First-principles data

At the rSCAN level, substitutional Bi on the Te site in a sheet of gallium monotelluride (substituted fraction x = 1/18) shows an ionization energy of 5.36 eV.
At the GGA-PBE level, a (110)-oriented slab of indium monoantimonide (thickness of about 11 Å, with substitution of the outermost Sb by As) shows an ionization energy of 4.49 eV.
At the LDA level, a two-dimensional crystal of SnPtS$_2$Se$_2$ (C2/m, no. 12) (thickness 1 layer) shows an ionization energy of 6.13 eV.
According to HSE, the (11$\bar{2}$0) surface plane of SrCdSnH$_2$ (P3m1, no. 156) (9.5 Å thick film) has an ionization energy of 4.50 eV.
According to GGA-PBEsol, substitutional Si on the N site in a sheet of boron nitride (substituted fraction x = 1/16) (remark: doubtful) has an ionization energy of 5.33 eV.
At the revTPSS level, the (11$\bar{2}$0) surface plane of ordered Li$_2$S$_{0.5}$Se$_{0.5}$ (R$\bar{3}$m, no. 166) (6.2 Å thick film) shows an ionization energy of 5.30 eV.
At the AM05 level, the (001) surface of CsSi (Cmcm) (7.8 Å film) shows an ionization energy of 2.22 eV.
Measurements on CsPbBr3 (Pnma) find an ionisation energy of 5.91 eV (film, UPS). At the GGA-PBEsol level, the (100) surface of CsPbBr3 (I4/mcm) (4.1 Å film) shows an ionization energy of 5.83 eV.
According to GGA-PBE, the (11$\bar{2}$0) surface plane of ordered Si$_{0.25}$Ge$_{0.75}$ (R3m, no. 160) (H-passivated thin film, t = 6.0 Å) has an ionization energy of 4.70 eV.
When NaCl (Fm-3m) is measured, the ionisation energy is 8.54 eV (photoelectric threshold). At the LDA level, the (001) surface plane of common salt (11.2 Å thick film) shows an ionization energy of 6.63 eV.
At the HSEsol level, a two-dimensional crystal of AuTlI$_4$ (P2$_1$/c, no. 14) (thickness 1 layer) shows an ionization energy of 6.64 eV.
At the LDA level, the (001) surface plane of rutile hafnium(IV) oxide (6.4 Å thick film) shows an ionization energy of 6.77 eV.
At the GGA-PBE level, the (100) surface plane of ordered Ga$_{0.5}$Al$_{0.5}$N (Pmn2$_1$, no. 31) (9.5 Å thick film) shows an ionization energy of 5.84 eV.
At the HSE06@PBE level, the (010) surface plane of monoclinic caustic soda (11.8 Å thick film) shows an ionization energy of 5.58 eV.
According to GGA-PBE, a two-dimensional crystal of BiIn$_2$SbTe$_6$ (remark: doubtful) has an ionization energy of 5.20 eV.
At the GGA-PBEsol level, the (100) surface plane of ordered Zr$_{0.5}$Ti$_{0.5}$O$_2$ (Pmn2$_1$, no. 31) (5.8 Å thick film) shows an ionization energy of 7.55 eV.
At the WC level, the (11$\bar{2}$0) surface plane of ferroelectric lithium metaniobate (7.7 Å thick film) shows an ionization energy of 7.06 eV.
At the GGA-PBEsol level, the (001) surface plane of beta-InGaO$_3$ (11.8 Å thick film) shows an ionization energy of 6.56 eV.
As measured, KI (Fm-3m) has an ionisation energy of 7 eV (approximate intrinsic photoelectric threshold, photoemission threshold). According to HSE06@PBE, the (001) surface plane of NaCl-type potassium iodide (10.5 Å thick film) has an ionization energy of 6.36 eV.
As measured, ZnSe (F-43m) has an ionisation energy of 6.82 eV (vacuum-cleaved surface). According to PBE0@PBE, the (11$\bar{2}$0) surface plane of wurtzite zinc monoselenide (P6$_3$mc, no. 186) (6.0 Å thick film) has an ionization energy of 6.99 eV.
According to LDA, a two-dimensional crystal of 2H-tungsten(IV) telluride (2-layer) has an ionization energy of 4.86 eV.
According to LDA, the (11$\bar{2}$0) surface plane of InGaNAs (P3m1, no. 156) (3.8 Å thick film) has an ionization energy of 5.48 eV.
At the GGA-PBE level, the (11-20) surface of Sn2CGe (R3m) (3.9 Å film) shows an ionization energy of 4.54 eV.
As measured, SnO2 (P42/mnm) has an ionisation energy of 7.9 eV (valence band maximum relative to vacuum). According to SCAN, the (001) surface plane of cassiterite (tin(IV) oxide) (8.0 Å thick film) has an ionization energy of 6.82 eV.
At the PBEsol+U level, the (100) surface plane of Zn$_3$S$_2$Se (Imm2, no. 44) (9.6 Å thick film) shows an ionization energy of 6.16 eV.
At the GGA-PBEsol level, the (0001) surface plane of alpha-quartz germanium(IV) oxide (P3$_1$21, no. 152) (9.4 Å thick film) shows an ionization energy of 8.09 eV.
According to PBE+D3(BJ), the (11$\bar{2}$0) surface plane of dicesium oxide (R$\bar{3}$m, no. 166) (8.5 Å thick film) has an ionization energy of 2.04 eV.
According to PBE+D3(BJ), a two-dimensional crystal of diantimony tritelluride (Pnma, no. 62) (2-layer) has an ionization energy of 4.60 eV.
At the r²SCAN level, the (11$\bar{2}$0) surface plane of indium gallium zinc oxide (R3m, no. 160) (4.9 Å thick film) (remark: doubtful: the cells may differ in a second way, such as a distortion that only some of them made, so their differences needn't come from the stated change) shows an ionization energy of 5.94 eV.
According to HSE, the (11$\bar{2}$0) surface plane of YAlN$_2$ (R$\bar{3}$m, no. 166) (4.8 Å thick film) has an ionization energy of 3.66 eV.
At the r²SCAN level, a two-dimensional crystal of Hf$_2$ZrS$_4$Te$_2$ shows an ionization energy of 5.89 eV.
At the SCAN level, a two-dimensional crystal of MoSSe (P$\bar{3}$m1, no. 164) (2-layer) shows an ionization energy of 6.03 eV.